[r2SCAN+rVV10//rev-vdW-DF2] HI* on CO-precovered Ru(0001), 9.8 CO nm⁻², simulation cell of 1.02 nm² in the surface plane (remark: the same calculation in rev-vdW-DF2 missed its lab check on clean surfaces; an adsorbed state may be short-lived): ΔE_ads relative to the clean surface (positive = weaker adsorption) = 0.11 eV
[optB88-vdW//rev-vdW-DF2] NO on the hfac-covered Rh(111) surface (1.3 hfac nm⁻²), 1.57 nm² cell, hfac: hexafluoroacetylacetonate (remark: the same calculation in rev-vdW-DF2 missed its lab check on clean surfaces; the clean surface's cell may differ in width): ΔE_ads relative to the clean surface (positive = weaker adsorption) = 0.01 eV